Simulation summary

Ba₂NpO₅ (space group #15) | r²SCAN | conduction-band effective mass 4.30 m_0
RbIn2AcCl6 (space group R3) | r2SCAN+rVV10 | conduction-band effective mass 1.70 m_0
NaRhF6 (space group C2/m) | r²SCAN | conduction-band effective mass 10.00 m_0
olivine-type Na₂ZnCl₄ | r²SCAN | conduction-band effective mass 0.48 m_0